LC-ωPBE-D3(BJ)/SMD//B3LYP-D4 predicts that silicon cluster Si(SiH₃)F₂-H: Si-H cleavage by aqueous F⁻ with NH₄⁺ (3 additional explicit water molecules, 1 M preassociated etchant, associative pathway) (remark: this method missed its lab check) has a Gibbs energy of activation at 25 °C taken as the largest increase from the reactants or any preceding minimum on or off the reaction path of 88.4 kJ mol⁻¹ and a log10 k (Eyring, per bond, k in s⁻¹, 25 °C, 1 M preassociated etchant) of -2.7.
PBEsol ΔSCF on r2SCAN+rVV10 geometries predicts that a surface Al atom (bonded to 5 O, and to Cl of the adsorbate; 1.6 Å below the adsorbate-free surface's top heavy atom) beside reacted HCl (split into Cl (on Al) and H (on O)) on OH-terminated α-Al₂O₃(11̄02) with terminal and bridging OH densities of 4.1 and 4.1 nm⁻², respectively (coverage 0.82 × 10¹⁴ cm⁻²) (remark: its lab check passed, but had no case like this; its calibration, in a metal, may not carry over; other products may be lower) has an Al 2p3/2 BE (vs. E_vac of the adsorbate-free surface, one-point calibration to experiment) of 79.10 eV.
r2SCAN-D4//rev-vdW-DF2 gives solid Y(phen)(acac)3 (molecular crystal, space group P21/c, Z = 4 in the primitive cell, hypothetical structure based on the Er analogue) (remark: the same calculation in rev-vdW-DF2 missed its lab check on differences between like compounds) a ΔE_sub (static, no vibrations) of 183.5 kJ mol⁻¹, a sublimation enthalpy at 298 K from the static energy with a −2RT correction of 178.6 kJ mol⁻¹ and a D4 vdW part of the vibrationless sublimation energy of 103.1 kJ mol⁻¹.
B3LYP-D4/C-PCM predicts that the first transition state in the aqueous cleavage of the Si-O bond of Si(OH)F2-OSiH3 (a cluster model of SiO2) by OH⁻ (1 further explicit water, etchant at 1 mol/L, associative path; at this point: Si-O forms and 2 H transfers) has a Si–O distance to the leaving group of 1.645 Å, an imaginary frequency magnitude of 539 cm^-1, a length of the partially formed Si-O bond of 2.159 Å and an angle between the forming bond and the leaving-group bond of 83 degrees.
HSE predicts that an O vacancy near the interface of Al2O3 on GaN(0001) (4.8 Å into the amorphous Al2O3 from interface 1, the Ga face, (0001), of GaN against Al2O3, total charge +2, reaction: H in the O vacancy + H on a nearby anion → the vacancy + H2) (remark: one path at one site in one model; not checked against measurements) has a barrier for the forward reaction of 1.19 eV, an activation energy of the reverse reaction of 0.30 eV and a reaction energy ΔE_r (E_FS − E_IS) of 0.88 eV.
r²SCAN predicts that a Zn atom (bonded to 5 O; 3.87 Å from the defect) at an O vacancy (charge +2; the missing O was bonded to 1 In, 1 Ga and 2 Zn; nearest metals Zn at 1.9 Å, Ga at 2.0 Å, Zn at 2.4 Å, In at 2.5 Å and Ga at 3.2 Å) in amorphous InGaZnO4 (remark: such values missed their lab check; a learned potential made the glass) has an electric quadrupole interaction constant C_Q(⁶⁷Zn) of 11.9 MHz and a quadrupolar asymmetry of 0.49.
r2SCAN+rVV10 on rev-vdW-DF2 geometries predicts that an ordered monolayer of the phosphonic acid C11H25O4P (R-PO(OH)2 → RPO3H* + H*, R = 11-hydroxyundecyl, H* on a surface anion) on adsorbate-free monoclinic ZrO₂(1̄11) surface (grafting density 2.25 molecules/nm², 1 per simulation cell) (remark: not checked against measurements; protons moved, so the layer isn't quite the equation's product) has an energy of reaction per attached molecule starting from the unfunctionalised substrate and the gas (negative if downhill) of -4.57 eV.
r²SCAN predicts that a boron substitutional on beryllium complexed with a boron substitutional on beryllium in wurtzite beryllium monoxide (space group P6₃mc, #186) (charge -1, C1 symmetry, atom: the defect's B with the longer distance to its nearest O, with 2 O and 1 B as neighbours) has an ω_E (stiffest axis, all other atoms clamped) of 987 cm^-1, an Einstein-oscillator wavenumber ν̃_E for one atom vibrating along its second-stiffest axis in an otherwise rigid lattice of 740 cm^-1 and a single-atom vibrational frequency in the softest direction with all other atoms frozen of 547 cm^-1.
r²SCAN gives an arsenic vacancy with F added, close to the interface between Al₂O₃ and As-terminated GaAs(001) (at a depth of 0.7 Å in GaAs, measured from interface 1 between its upper As-terminated (001) face and Al₂O₃) (remark: one site in one model; includes a wider rearrangement of the stack; the defect moves or rebonds away from this site; its depth differs with its charge; not checked against measurements) a passivation energy ΔE_pass w.r.t. molecular F₂ at E_F − E_VBM = E_g/2 in GaAs (< 0 if exothermic) of -5.56 eV and a passivation energy using HF, liberating 1/2 H₂, negative when exothermic, with E_F at gap centre of GaAs of -2.74 eV.
HSE06 (partly with r2SCAN force constants) + T-matrix and Boltzmann transport predicts that Mo on In's site in bixbyite In2O3 (space group Ia-3) (C2-symmetric In site, charge +2, 1 unpaired electron, no free-carrier scattering) (remark: the same calculation in r2SCAN missed its lab check on dopants that give free carriers; the defect's scattering is probably a little low; leaves out scattering by the defect's spin or reorientation) has a concentration of defects at which the phonon thermal conductivity at 300 K falls by 10% of 8.9e+19 cm⁻³.
harmonic transition-state theory on RPBE//rev-vdW-DF2 predicts that the reaction cyclo[C(CH2)CCCHCH(O)]* → cyclo[C(CH)CCCHCH(O)]* + H* on Ir(100) has a log10 k_f(200 °C) in s⁻¹ of 3.6, a log10 k_f(300 °C) in s⁻¹ of 5.3, a log10 k_f(400 °C) in s⁻¹ of 6.5 and a log10 of the reverse rate constant in s⁻¹ at 300 °C, per site at unit coverages of 7.8.
optB88-vdW on rev-vdW-DF2 geometries predicts that an ordered monolayer of the phosphonic acid C18H39O3P (R-PO(OH)2 → RPO3H* + ½ H2, R = octadecyl) on bare Co(0001) surface (grafting density 3.17 molecules/nm², 1 per simulation cell) (remark: not checked against measurements; noisy by about 0.05 eV) has a WF of the uncoated surface of 5.23 eV.
rev-vdW-DF2 gives an ordered monolayer of the phosphonic acid C8H19O3P (R-PO(OH)2 → RPO3H* + ½ H2, R = octyl) on bare CoSi2(111), ending in a Si-Co-Si trilayer (grafting density 3.28 molecules/nm², 2 per simulation cell) (remark: this kind of calculation missed its lab check; includes a rearrangement of the surface) a ML thickness (top atom of uncoated substrate to top atom of film, leaving out H) of 8.9 Å.
harmonic transition-state theory on RPBE//rev-vdW-DF2 predicts that the reaction Ru(cymene)(chd)* → Ru(cymene)* + chd* on Ru(10-15) precovered with 5.9 NH per nm² (1.69 nm² cell, chd: 1,3-cyclohexadiene, cymene: p-cymene) (remark: the layer rearranges into a higher form than its reference, and a lower one may exist; an adsorbate's ring lies on the surface, and has nearly left its metal; an adsorbed state may be short-lived; the search may have missed a lower arrangement of the layer; may be too fast, as any rise to the separated fragments isn't counted; the reactant is unbound in this method, so this means little) has a log10 k_f(200 °C) in s⁻¹ of 13.0, a log10 k_f(300 °C) in s⁻¹ of 13.1 and a log10 k_f(400 °C) in s⁻¹ of 13.1.
r2SCAN on HSE06 geometries predicts that a magnesium substitutional on hafnium complexed with a tantalum substitutional on hafnium in HfZrO₄ (hafnium zirconate) (space group Pc, #7) (polar orthorhombic phase, Hf and Zr in alternate (001) planes, charge -2, spin 1/2, about C1 symmetry, nucleus: Zr with 7 O at 2.04 to 2.27 Å, 3.41 Å from the atom with the most spin) (remark: not checked against measurements) has a C_Q(⁹¹Zr) of -20.3 MHz.
LAK on r2SCAN geometries predicts that an O atom (bonded to 3 In and 1 Ga; 2.30 Å from the defect) at an O vacancy (charge 0; the missing O was bonded to 2 In and 1 Ga; nearest metals In at 1.7 Å, In at 1.9 Å, Ga at 2.0 Å, In at 3.6 Å and In at 3.8 Å) in non-crystalline In-Ga oxide of metal composition In:Ga = 2:1 (remark: such values missed their lab check; a learned potential made the glass) has a ¹⁷O quadrupolar coupling constant C_Q of -2.66 MHz.
HSE06 on r2SCAN geometries gives an O atom (bonded to 3 Ga; 2.90 Å from the defect) at interstitial H (charge -1; as a hydroxyl; nearest metals Ga at 2.4 Å, Ga at 2.5 Å, Ga at 2.6 Å, Ga at 2.6 Å and Ga at 2.9 Å) in non-crystalline Ga-Zn oxide of metal composition Ga:Zn = 5:1 (remark: such values missed their lab check; a learned potential made the glass; metals trap two of the electrons; includes a lasting rearrangement of the glass) a ¹⁷O quadrupolar coupling constant C_Q of 5.69 MHz.
DD-r2SCAN gives an antimony substitutional on lanthanum in hexagonal lanthanum sesquioxide (space group P3̄m1, #164) (total magnetic moment 1 μB for q = -1 and 0 μB for q = -2, metastable configuration at q = -1) (remark: one charge is never the lowest (negative U); such values missed their lab check) a photoluminescence linewidth at 0 K for recombination of a conduction-band electron with the defect in charge state -1 of 0.46 eV.
PBEsol on r2SCAN geometries predicts that an extra Pt atom in amorphous Si2N2O (mean over cells' lowest sites) (remark: not checked against measurements; a learned potential made the glass; the guest binds to a flaw of the glass in some cells) has a transition level ε(+/0) measured from the VBM of 0.00 eV and a transition level ε(0/−) measured from the VBM of 2.65 eV.
rev-vdW-DF2 predicts that HBr on Br/Mo(321) at an Br precoverage of 7.2 atoms/nm² (surface cell area 1.11 nm²) has a shortest Br-Mo distance (adsorbate Br, surface Mo) of 2.81 Å and a Br–H bond length in the adsorbate of 1.47 Å.
rev-vdW-DF2//r2SCAN+rVV10 predicts that the etch step (*O)SiF2(CH3) + HF(g) + NH3(g) → *OH + NH3(g) + SiF3(CH3)(g) (HF breaking the last Si-O back bond, with NH3 as the proton's relay) on hydroxylated α-cristobalite SiO₂(101) (4.9 OH/nm², single silanols) (1.63 nm² surface cell) (remark: not checked against measurements) has a ΔE (separated reactants → separated products) of 0.02 eV, a reaction energy ΔE at the most favourable site found (isolated reactants to isolated products) of -0.09 eV, an adsorbed product complex energy with respect to the isolated reactants of -1.10 eV and a product desorption energy (total for both gas molecules) of 1.12 eV.
ωB97M-V//ωB97X-D3(BJ) gives gaseous Hf(NMe2)2(OSiH3) (name: bis(dimethylamido)(siloxo)hafnium) (remark: not checked against measurements) an IE_ad of 5.64 eV.
r2SCAN with HSE06 band edges predicts that molybdenum at an interstitial site in InAl₃P₄ (space group P4̄3m, #215) (atomically ordered alloy) (remark: a lower state may be missing; such peaks were too low in GaN) has a free-to-bound emission peak (radiative hole capture, initial q = 0) of 1.08 eV.
rev-vdW-DF2 predicts that an ordered monolayer of the carboxylic acid C9H18O2 (R-COOH → RCOO* + ½ H2, R = octyl) on pristine (100) face of TiC (grafting density 5.36 molecules/nm², 1 per simulation cell) (remark: this kind of calculation missed its lab check) has a ML thickness (top atom of uncoated substrate to top atom of film, leaving out H) of 12.0 Å.
rev-vdW-DF2 gives an ordered monolayer of the phosphonic acid C11H23O3P (R-PO(OH)2 → RPO3H* + ½ H2, R = undec-10-enyl) on bare W(110) surface (grafting density 4.72 molecules/nm², 1 per simulation cell) (remark: this kind of calculation missed its lab check) a ML thickness (top atom of uncoated substrate to top atom of film, leaving out H) of 14.7 Å.
r²SCAN predicts that the O atom (of those within 4 Å) whose 1s level changes most at an O vacancy (charge 0) in amorphous In-Ga-Zn oxide (In:Ga:Zn = 3:1:2) (remark: such values missed their lab check; a learned potential made the glass; some sites may ionize in a larger cell; some sites include a lasting rearrangement of the glass) has an average absolute ¹⁷O quadrupole coupling constant C_Q for 24 sites of 3.17 MHz, a lower end of the range of ¹⁷O C_Q magnitudes across 24 sites of 0.30 MHz, a ¹⁷O NMR quadrupolar coupling magnitude abs(C_Q), highest of 24 sites of 6.06 MHz, a 1σ dispersion in the magnitude of C_Q (e²qQ/h) for ¹⁷O over 24 sites of 1.27 MHz, a ¹⁷O C_Q magnitude (mean of the 5 sites with 3 In and 1 Zn neighbors) of 1.92 MHz and a mean abs(C_Q) of ¹⁷O over 5 sites coordinated by 1 In, 1 Ga and 2 Zn of 3.35 MHz.
r2SCAN+rVV10//rev-vdW-DF2 gives AlH(CH₃)₂ adsorbed on (110)-oriented, Al/Ir-terminated IrAl after prior adsorption of 9.8 F atoms per nm² (surface cell area 1.02 nm²) (remark: the same calculation in rev-vdW-DF2 missed its lab check on clean surfaces; the surface itself rearranges; the layer rearranges into a higher form than its reference, and a lower one may exist; an adsorbed state may be short-lived; it may split as it lands; the layer has a lower arrangement that the search missed; the search may have missed a lower arrangement of the layer; may include a further rebuilding of the surface) an adsorption energy E_ads (negative = bound) of -4.69 eV.
r²SCAN gives an iridium substitutional on tantalum in Ta₂N (tantalum heminitride) (space group P3̄1m, #162) a Bader charge on Ir of -1.03 e, a local magnetic moment on Ir of 0 Bohr magnetons, a relaxation volume of 1.3 Å3, a nearest Ir–N separation of 2.20 Å and a nearest Ir–Ta separation of 2.58 Å.
HSE predicts that a phosphorus antisite on the indium site complexed with a phosphorus antisite on the indium site in zinc-blende indium monophosphide (charge +1, spin 1/2, about C1 symmetry, nucleus: In with 4 P at 2.54 to 2.59 Å, 6.42 Å from the atom with the most spin) (remark: this charge is never the stable one) has a site spin magnetisation (Voronoi-cell integration) of 0.024 electrons, a net s-electron spin within the atom's projector augmented-wave sphere of 0.007 electrons, an atomic p spin population ρ_p (PAW sphere) of 0.012 electrons and a N_d↑ − N_d↓ in the atom's PAW sphere of 0.004 electrons.
harmonic transition-state theory on optB88-vdW//rev-vdW-DF2 gives the reaction Rh(acac)(cod)* → Rh(CH3C(O)CHC(CH2)O)(cod)* + H* on Rh(111) precovered with 15.9 Zn per nm² (1.57 nm² cell, acac: acetylacetonate, cod: 1,5-cyclooctadiene) (remark: the same calculation in rev-vdW-DF2 missed its lab check on clean surfaces' barriers; may be too fast, as any rise to the separated fragments isn't counted) a log10 k_f(200 °C) in s⁻¹ of -0.7, a log10 k_f(300 °C) in s⁻¹ of 1.5, a log10 k_f(400 °C) in s⁻¹ of 3.1 and a log10 of the reactive uptake coefficient per gas-surface collision at T = 300 °C of -7.4.
r²SCAN gives Cu diffusion along the coincidence interface of Al(111) with N-terminated TiN(111) (matched at 13:12 surface cells, rotated by 16.1°, TiN strained by -1.7% and -1.7%) (remark: this method missed its lab check; an idealized interface; the clean interface may be only metastable) an activation energy for diffusion along [1̄01] (including any defect formation energy) of 1.14 eV, an activation energy for diffusion along [12̄1] (including any defect formation energy) of 1.14 eV, a minimum activation energy over directions, referenced to bulk diffusion of -0.25 eV and a ΔQ + E_seg for the direction of lowest activation energy, with ΔQ = Q_gb − Q_bulk of -0.50 eV.
HSE06-D3(BJ)//r2SCAN+rVV10 gives the ligand transfer F* + SOCl2 → Cl* + SOFCl, which hands Cl to a top Si atom (originally bonded to 3 N and 1 F) on (0001)-oriented β-Si₃N₄ with a mixed surface termination of F (6.0 per nm²) and NH (6.0 per nm²) (1.50 nm² surface cell) (remark: r2SCAN+rVV10 missed its lab check on barriers; a lower path may exist) an activation energy E_a, referenced to the adsorbed state of 2.87 eV, a ΔE_TS (relative to the separated reactants) of 2.37 eV, a reverse barrier from the adsorbed products of 2.19 eV and an overall energy barrier, desorption included (largest energy rise from any state to any later state) of 2.87 eV.